Simulation summary

compound & symmetry & case & method & remark & mean in-plane Cauchy stress at a biaxial strain of 20% [GPa] & mean in-plane Cauchy stress at a biaxial strain of 22% [GPa] \\
\hline
PtAl2 & Fm-3m, No. 225 & fluorite lattice, stretched by the same strain in all directions in the (111) plane, thickness free to change & PBEsol & past the first instability in r2SCAN & 23.0 & 17.3 \\